{"compound": "Ba3Ge2Si2Te", "space_group": "P21/m", "system": "neutral Te vacancy", "method": "r²SCAN+rVV10", "change in net magnetic moment per vacancy [μB]": 0.00}
{"compound": "Sc₂GeO₅", "space_group": "No. 63", "method": "HSE06", "calculated VBM–CBM gap [eV]": 5.15}